DFT results

PBEsol run on tetragonal MgZrO3 (P4mm, #99) finished: volume = 14 Å³ per atom
PBEsol run on tetragonal Ti5Mn4Cu (P4/mmm, #123) finished: volume = 13 Å³ per atom